First-principles data

[HSE06] triclinic Ti12Cs23O35 (space group P1): formation energy = -2.4 eV/atom
[r2SCAN+rVV10] orthorhombic Ta2PdO7 (space group P2_12_12): formation energy = -2.3 eV/atom